According to ωB97M-V/C-PCM//B3LYP-D4, the solution-phase reaction CH3C(O)OOH + Si(OH)3(CH2SiH3) → CH3COOH + Si(OH)3(OCH2SiH3) (solvent: water) (undissociated molecules at 1 mol/L in pure water, no explicit solvent) (remark: checked against only a few measurements) has a Gibbs energy of reaction at 25 °C of -310.1 kJ/mol.